1. β-Cu2As2O7: PBE net magnetic moment μ 0.17 Bohr magnetons per atom
2. Nb4Ni2B (No. 227): PBE net magnetic moment μ 0.00 Bohr magnetons per atom
3. Pb4MnAs3O13 (No. 160): r2SCAN net magnetic moment μ 0.19 Bohr magnetons per atom
4. CdNi2O4 (No. 227), ferromagnetic: PBE+U net magnetic moment μ 0.29 Bohr magnetons per atom